Computed values

[SevenNet-l3i5+D3(BJ) (machine-learned potential)] HfZr2TiO8 [I-42m], +1.5% uniaxial strain along [100]: elastic strain energy = 2.079 meV atom⁻¹, stress along the uniaxial loading direction (positive for tension) = 4.060 GPa
[MACE-MPA-0 (machine-learned potential)] KO3Br [R3m], +1.5% shear strain between [0001] and [11-20]: elastic strain energy = 0.128 meV atom⁻¹, shear stress component = 0.139 GPa